First-principles data

When ZnIn4Ga5 (space group C2) is calculated with r2SCAN meta-GGA, the width of the hyperbolic region is 0.00 eV and the mean imaginary dielectric constant ε₂ due to interband transitions at wavelengths of 800 to 2500 nm is 107.

When hexagonal Cs₂Mo₃As₃ (space group P6̄m2) is calculated with r2SCAN+rVV10, the N(EF) is 0.35 per eV per atom.

We ran r2SCAN meta-GGA on triclinic Rb₂WAs₂O₉ (space group P1̄) and found that its electric field gradient (EFG) Vzz at tungsten nuclei is -19.0 ×10²¹ V/m² and its ηQ(W) is 0.89.

When hexagonal CaAu₆Zn₄ (space group P6̄m2) is calculated with r2SCAN meta-GGA, the ħω_p (intraband, unscreened) is 5.65 eV, the lowest of the three principal unscreened plasma energies is 5.59 eV, the plasmonic quality factor −ε1/ε2 at 633 nm is 1.7, the percentage of solar radiation absorbed by an opaque slab is 21 %, the visible light transmittance of a 10 nm film is 32 % and the width of the hyperbolic region is 0.00 eV.

We ran r2SCAN+U on monoclinic Zn₂FeWO₆ (space group P2₁/c) and found that its n(Zn 3d) per atom summed over filled states is 9.9, its barycentre of the filled part of the Zn 3d band referenced to the valence band edge Ev is -5.79 eV, its n(Fe 3d) per atom summed over filled states is 6.1, its barycentre of the filled part of the Fe 3d band referenced to the valence band edge Ev is -3.24 eV, its n(W 5d) per atom summed over filled states is 3.0 and its barycentre of the filled part of the W 5d band referenced to the valence band edge Ev is -5.75 eV.

We ran HSE06 hybrid DFT on rhombohedral Ag₃Bi₃TiSe₈ (space group R3̄m) and found that its theoretical minimum direct band gap is 0.98 eV, its theoretical SOC-corrected band gap is 0.56 eV and its theoretical minimum vertical band gap in the presence of SOC is 0.76 eV.

When tetragonal Zr₄MnZn₃ (space group P4/mmm) is calculated with r2SCAN meta-GGA, the volume is 18.5 Å³/atom.

We ran r2SCAN+U+rVV10 on monoclinic FrFe₂Cl₈ (space group C2/m) and found that its orbital-resolved DOS at EF for Fe 3d (eV⁻¹ per Fe atom) is 0.058 and its orbital-resolved DOS at EF for Cl 3p (eV⁻¹ per Cl atom) is 0.18.